First-principles data

crystal & symmetry & case & method & remark & result \\
\hline
germanium & Fd-3m & cleavage along a (111) plane doped with P at Ge sites, 1.79 P atoms/nm² (1 per 4 primitive surface cells), charge-neutral supercell, cleaved between atomic layers 2.46 Å apart & DFT-r2SCAN & - & energy per unit area to pull the two half-crystals rigidly apart by 0.25 Å 0.176 J m-2; energy per unit area to pull the two half-crystals rigidly apart by 0.45 Å 0.445 J m-2; energy per unit area to pull the two half-crystals rigidly apart by 0.53 Å 0.560 J m-2; energy per unit area to pull the two half-crystals rigidly apart by 0.65 Å 0.734 J m-2; energy per unit area to pull the two half-crystals rigidly apart by 0.9 Å 1.075 J m-2; energy per unit area to pull the two half-crystals rigidly apart by 1.4 Å 1.614 J m-2 \\
elemental silicon & - & S_Si-O_i pair, spin state with total moment 0 μB for defect charge +2 and 1 μB for defect charge +1 & DFT-HSE06 & such energies were too low in their lab check & vertical optical emission energy, conduction band to defect, charge +2 before capture 0.52 eV; vertical defect-to-conduction-band transition energy, initial charge +1 0.91 eV; vertical optical emission energy, defect to valence band, charge +1 before capture 0.24 eV; vertical excitation energy from the VBM to the defect level, initial charge state +2 0.62 eV \\
amorphous oxide of In and Ga in the atomic ratio 2:1 & - & O atom (bonded to 2 In and 1 Ga; 2.96 Å from the defect) at an O vacancy holding one H (charge -1; as H on metal; the missing O was bonded to 2 In and 1 Ga; nearest metals Ga at 1.6 Å, In at 1.9 Å, In at 2.4 Å, In at 3.1 Å and Ga at 3.1 Å) & HSE06 on r²SCAN geometries & such values missed their lab check; a learned potential made the glass; metals trap two of the electrons, and in HSE06 such forms are almost never as stable as charge +1 & C_Q (e²qQ/h) of ¹⁷O 6.16 MHz \\
CuAu-type InGaAs2 & - & Zn_Ga-V_As pair, In and Ga in alternate (001) planes (the real alloy is mostly random), charge +2, atom: As with 1 Zn at 2.40 Å, 1 Ga at 2.45 Å and 2 In at 2.61 to 2.64 Å, 2.4 Å from the defect & DFT-r2SCAN & - & ground-state Bader charge of As -0.71 e; change in As Bader charge relative to the perfect crystal -0.02 e \\
diffusion of sulfur in bulk molybdenum & - & - & RPBE & the same calculation in r2SCAN missed its lab check & migration barrier of the S interstitial or interstitialcy 0.25 eV \\
α-cristobalite SiO2(101) with 4.9 single silanols per nm² & - & band of the symmetric C-H stretch of CH2 bonded to C and Mo (one mode per cell) at the reacting site after the step O-MoCl4* + AlEt3 → O-MoEtCl3* + AlEt2Cl (earlier: MoCl5 binds at O-H and loses Cl as HCl), 1.6 nm² cell & rev-vdW-DF2 & not checked against measurements; the product may have lower forms & IR band intensity per simulation cell (electric field along the surface normal) 1.3 km/mol \\
NH4⁺-assisted cleavage by F⁻ of the Si–Ge bond in a Si(OH)3-GeH3 cluster representing SiGe in water & - & extra explicit H2O: 3, etchant: 1 mol/L, preassociated, mechanism: associative & LC-ωPBE-D3(BJ)/SMD//B3LYP-D4 & this method missed its lab check & reactant-complex free energy at 25 °C, referenced to the free reactants 18.8 kJ mol⁻¹; relative Gibbs energy of TS1 (Si-F formation, 25 °C, separated reactants taken as zero) 34.6 kJ mol⁻¹; Gibbs free energy of the first intermediate (adduct) relative to the separated reactants at 25 °C 28.5 kJ mol⁻¹; ΔG‡(TS2) with respect to the separated reactants for Si–Ge bond scission at 25 °C 54.9 kJ mol⁻¹; free energy of intermediate 2, with the bond cleaved and a new group on the centre, relative to the isolated reactants at 25 °C 32.0 kJ mol⁻¹; G(TS3, H transfer) − G(isolated reactants) at 25 °C 35.2 kJ mol⁻¹ \\
clean Rh(111) surface & - & F atom (bonded to Ta, and to Rh of the surface; one of 2 alike) of intact adsorbed TaF5, areal coverage of 1.01 per square nanometer & r²SCAN ΔSCF on r²SCAN+rVV10 geometries & not checked against measurements & ΔE_B(F 1s) + Φ(adsorbate-free surface), relative to the average over 5 F bonded to Ta in gaseous TaF5 -3.88 eV; initial-state part of the F 1s shift (relative to F bonded to Ta in gaseous TaF5, a mean over 5 such atoms, after adding the adsorbate-free surface's work function) -0.89 eV; final-state (screening) part of the F 1s shift (relative to F bonded to Ta in gaseous TaF5, a mean over 5 such atoms, after adding the adsorbate-free surface's work function) -2.99 eV \\
aluminium nitride & - & Hf_Al defect, charge -1, spin 1, about Cs symmetry, nucleus: Al with 4 N at 1.87 to 1.90 Å, 3.07 Å from the atom with the most spin & DFT-HSE06 & the ground state is unsure & quadrupole coupling constant C_Q(²⁷Al) -1.36 MHz; electric field gradient asymmetry parameter 0.04; local spin population from Voronoi analysis 0.015 electrons; spin-up minus spin-down s occupation in the atom's PAW sphere 0.003 electrons; integrated d spin density inside the atomic PAW sphere 0.005 electrons \\
clean ZnO(10-10) (wurtzite) & - & reaction AlMe3 → AlMe2* + Me* (dissociative adsorption), 1.34 nm² simulation cell & r²SCAN+rVV10 & - & Bader charge on the reacting Zn atom in the transition state 1.00 e; Bader charge on the reacting O atom in the transition state -1.31 e; Bader charge on the reacting Al atom in the transition state 2.41 e; Bader charge on the reacting C atom in the transition state -0.34 e \\
dissociation of adsorbed CH2NCH into adsorbed CHNCH and H on Pt(111) & - & - & RPBE//rev-vdW-DF2 & not checked against measurements & reaction energy with each species adsorbed separately 0.18 eV \\
dissociation of Ni(CH3N(CH2)CH2CH2N(CH3)CH3)* into Ni* and CH3N(CH2)CH2CH2N(CH3)CH3* on Al-terminated NiAl(100) & - & - & optB88-vdW//rev-vdW-DF2 & this method puts whole depositions too far uphill & reaction energy with each species adsorbed separately 0.30 eV \\
alpha-quartz germanium(IV) oxide & - & In_Ge defect & DFT-HSE06 & not converged with the cell's size; the host's gap may be too narrow; not checked against measurements & (3+/1-) CTL below the CBM 3.89 eV \\
As vacancy in the interfacial region of pseudomorphic Al0.25Ga0.75As on GaAs(001) & - & 5.0 Å from interface 1 on the Al0.25Ga0.75As side, at a site with 1 Al and 3 Ga nearest neighbours & TASK & one site in one model; shallow levels aren't counted; the defect moves or rebonds away from this site; includes a wider rearrangement of the stack & equilibrium charge state with E_F = E_VBM of GaAs 1 e; stable defect charge state at E_F = E_C of GaAs -3 e \\
monoclinic hafnium(IV) oxide & P21/c & Y_Hf-H_i pair, ground-state structure at each charge state q & DD-r²SCAN & not checked against measurements & relaxation volume in charge state +1 with the Fermi level at the valence band maximum 6.5 Å^3; defect relaxation volume in charge state +1 at E_F = E_CBM 7.7 Å^3 \\
4H-carborundum & - & Ni_i defect, 4H polytype, charge 0, atom: Si with 4 C at 1.86 to 1.97 Å and 1 Ni at 2.26 Å, 2.3 Å from the defect & PBEsol ΔSCF on r²SCAN geometries & such values missed their lab check; the frozen core may make Si's shifts 10 to 20% too large & Si 2p binding energy shift with respect to the corresponding site in the pristine bulk 0.11 eV; Si 2p BE shift referenced to the mean over Si sites in the pristine host 0.09 eV \\